Simulation summary

## Hf2MnCo in I4mm
GGA-PBEsol results
ΔE relative to the P4/mmm ordered structure (33% unlike pairs): 11.80 meV atom⁻¹

## ordered Ba0.5Sr0.5HfO3 in No. 123, ordered P4/mmm structure with 67% unlike-atom pairs
AM05 results
remark: doubtful: it includes the strain energy of another functional's geometry
ΔE relative to the P4/mmm ordered structure (33% unlike pairs): 1.660 meV atom⁻¹

## Hf2VRh in Cmmm
MACE-MPA-0 (machine-learned potential) results
ΔE relative to the P4/mmm ordered structure (33% unlike pairs): 6.960 meV atom⁻¹

## barium ferroniobate in No. 123, ordered P4/mmm structure with 67% unlike-atom pairs
TPSS results
remark: doubtful: it includes the strain energy of another functional's geometry
ΔE relative to the P4/mmm ordered structure (33% unlike pairs): -1.168 meV atom⁻¹

## KLaTi2O6 in P4/mmm, P4/mmm order with 67% unlike pairs
HSEsol results
remark: doubtful: it includes the strain energy of another functional's geometry
ΔE relative to the P4/mmm ordered structure (33% unlike pairs): 22.27 meV atom⁻¹

## BaSrTi2O6 in P4/mmm, P4/mmm order with 67% unlike pairs
GGA-PBE results
remark: doubtful: it includes the strain energy of another functional's geometry
ΔE relative to the P4/mmm ordered structure (33% unlike pairs): 3.754 meV atom⁻¹

## ScBa2BiO6 in P4/mmm, P4/mmm order with 67% unlike pairs
MACE-MPA-0 (machine-learned potential) results
ΔE relative to the P4/mmm ordered structure (33% unlike pairs): -19.22 meV atom⁻¹